DFT results

[r2SCAN+U, quasi-harmonic to first order] Cu₃Ge₂Nb₂O₁₂ (No. 201): mean linear thermal expansivity α (r2SCAN+U, T = 300 K) = 5.4 ppm/K, average linear CTE (300–1000 K, r2SCAN+U) = 6.9 ppm/K, r2SCAN+U Grüneisen parameter γ at 300 K = 1.26, (∂p/∂T)_V (300 K, r2SCAN+U) = 3.74 MPa/K